Calculated properties

With r²SCAN, we obtain for Y2Mg in #63 a mean Bader atomic volume of yttrium of 26.6 Å^3 and a mean Bader atomic volume of magnesium of 32.5 Å^3.
Calculations on Tl2Hg(SeO3)2 in #166 with r²SCAN yield an electron effective mass in the ab plane of 0.53 m_e and an electron effective mass me* along the c direction of 5.5 m_e.
With r2SCAN+rVV10, we obtain for Ba2YSe3 in #12 a V/N of 31 Å^3/atom.
Calculations on Sn3Bi in #123 with r2SCAN+rVV10 yield an unscreened Drude plasma frequency ħω_p of 9.34 eV, a minimum unscreened plasma energy over polarizations of 8.76 eV, a lowest volume plasmon energy Ep of 13.90 eV, a localised surface plasmon Q factor (−ε1/ε2) for 633 nm light of 3.7, a solar-weighted absorptance of an optically thick sample of 8 % and a fraction of daylight transmitted by a 10-nm-thick film of 19 %.